Ru₂PtNi (#99) was studied in SCAN, where its calculated band gap equals 0.00 eV.
TiOsGa₂ (#216) was studied in PBEsol, where its calculated band gap equals 0.00 eV.
Within r²SCAN, Cu₂YBiO₆ (#146) (remark: doubtful) is found to have a calculated band gap of 0.40 eV.
Within HSE06, TaNi₂Cu (#47) is found to have a calculated band gap of 0.00 eV.